{"formula": "Br1 I1 In2 Se2", "sg": "Cm, #8", "case": "in the In2Te2BrI lattice", "xc": "HSE06+D3", "calculated smallest valence-to-conduction band gap at the same k-point [eV]": 2.410}
{"formula": "Al1 As1 B2 P2", "sg": "Imm2, #44", "xc": "hybrid DFT (HSE06)", "calculated smallest valence-to-conduction band gap at the same k-point [eV]": 1.040}
{"formula": "Ga1 N3 Sc2", "sg": "C2/c, #15", "xc": "LDA (VWN)", "calculated smallest valence-to-conduction band gap at the same k-point [eV]": 1.385}
{"formula": "YLuV2Se8", "sg": "I-4", "xc": "HSE12", "calculated smallest valence-to-conduction band gap at the same k-point [eV]": 1.159}